MnPd4AlB2 in P-3m1 was studied in r2SCAN, where its largest atomic moment equals 4.22 μB, its magnetisation equals 0.00 T, its size of the spin polarisation at Fermi level equals 0.00 % and its lead of parallel spins over the best other order equals -95 meV per magnetic atom.
WFe4B2P in I4/mcm was studied in r2SCAN, where its largest atomic moment equals 2.28 μB, its magnetisation equals 0.00 T, its size of the spin polarisation at Fermi level equals 0.00 % and its lead of parallel spins over the best other order equals -66 meV per magnetic atom.
Mg2FeGaMo2O8 in Pmma was studied in r²SCAN+U, where its largest atomic moment equals 3.79 μB, its magnetisation equals 0.00 T and its lead of parallel spins over the best other order equals -224 meV per magnetic atom.
Within r²SCAN+U, Mg5V3O8 in R-3m is found to have a largest atomic moment of 2.20 μB, a magnetisation of 0.00 T and a lead of parallel spins over the best other order of -184 meV per magnetic atom.
CdMn3S4 in P3m1 was studied in r²SCANh, where its largest atomic moment equals 4.29 μB, its magnetisation equals 0.00 T and its lead of parallel spins over the best other order equals -96 meV per magnetic atom.
V2NiSn6 in I4/mcm was studied in r2SCAN, where its largest atomic moment equals 2.08 μB, its magnetisation equals 0.00 T, its size of the spin polarisation at Fermi level equals 0.00 % and its lead of parallel spins over the best other order equals -194 meV per magnetic atom.
V7CrGa4N4 in P-3m1 was studied in r2SCAN, where its largest atomic moment equals 2.31 μB, its magnetisation equals 0.00 T, its size of the spin polarisation at Fermi level equals 0.00 % and its lead of parallel spins over the best other order equals -15 meV per magnetic atom.
Within r2SCAN, triiron aluminide in Pm-3m is found to have a largest atomic moment of 2.78 μB, a magnetisation of 1.80 T, a size of the spin polarisation at Fermi level of 59 % and a lead of parallel spins over the best other order of 77 meV per magnetic atom. As measured, Fe3Al (D03, Fm-3m) has an ordered moment of 1.46 μB (for Fe, 298 K, A site, neutron diffraction). As measured, Fe3Al (Fm-3m) has a saturation magnetisation of 1.1 T (293 K).